First-principles data

* I-42d CuInTe2(110) on F-43m CdSe(110): HSE06 (remark: this method missed its lab check) conduction band offset of the film with respect to the substrate 0.62 eV
* CuAlS2(110)/BeSe(110): r2SCAN+rVV10 with dielectric-dependent hybrid r2SCAN band edges (remark: this method missed its lab check) conduction band offset of the film with respect to the substrate -0.18 eV
* I-42d CuInSe2(110) on F-43m BeTe(110): r2SCAN+rVV10 with HSE06 band edges (remark: this method missed its lab check) conduction band offset of the film with respect to the substrate -1.73 eV
* InAs(110)/CuAlTe2(110): HSE06 (remark: this method missed its lab check) conduction band offset of the film with respect to the substrate -1.86 eV
* GaAs(100)/GaP(100), coincidence cell 2: r2SCAN+rVV10 (remark: this method missed its lab check) conduction band offset of the film with respect to the substrate -0.40 eV
* ZnTe(110)/CuInSe2(110): HSE06 (remark: this method missed its lab check) conduction band offset of the film with respect to the substrate 1.38 eV
* ZnTe(100)/AlSb(100), coincidence cell 2: r2SCAN+rVV10 with dielectric-dependent hybrid r2SCAN band edges (remark: this method missed its lab check) conduction band offset of the film with respect to the substrate 0.54 eV
* Si(110)/BeTe(110): HSE06 (remark: this method missed its lab check) conduction band offset of the film with respect to the substrate -1.07 eV